Computed values

## TiSn2PtS8 (space group P2/m), neutral H interstitial, 24-atom cell, from the pure elements
optB86b-vdW results
remark: doubtful: it includes the strain energy of another functional's geometry
E_f: 0.07 eV

## BaAg₂GeS₄ (space group I222), neutral Ag-on-Ba antisite, 32-atom cell, from the pure elements
r2SCAN+SOC results
remark: doubtful: it includes the strain energy of another functional's geometry
E_f: 5.77 eV